Simulation summary

## SiMe3Cl adsorbed on Ge(111), with one H on each top Ge atom, adsorbed as the whole molecule, 0.80 per square nanometre
r2SCAN+rVV10 results
shortest nonbonded distance from adsorbate Cl to surface H: 3.08 Å